Calculated properties

CrSi2O5 (C2/m)
functional: r2SCAN+U+rVV10
formation energy from the elements: -2.73 eV atom⁻¹

YInN2 (Pna21)
functional: DFT-r2SCAN
average volume per atom: 16.7 Å³/atom

Mn2C (Pbcn), (110) slab
functional: DFT-r2SCAN
work function: 3.47 eV

PrH3 (C2/m)
functional: DFT-r2SCAN
remark: 4f moments left out
total magnetic moment per atom: 0.00 Bohr magnetons per atom

Sr3WP4 (P-421c)
functional: DFT-r2SCAN
mass density: 4.44 g cm⁻³
energy relative to the most stable decomposition products: 118 meV/atom
E_coh per atom: 4.29 eV atom⁻¹

Cr2Si5O12 (F222)
functional: r2SCAN+U
total magnetic moment per atom: 0.00 Bohr magnetons per atom

WFe (P63/mmc), (10-11) slab
functional: DFT-r2SCAN
work function: 4.19 eV

ScTiO3 (R-3)
functional: r2SCAN+U
largest atomic magnetic moment: 0.67 Bohr magnetons
saturation magnetic polarisation J_s: 0.00 T
min(E_non-FM) − E_FM: -1 meV per magnetic atom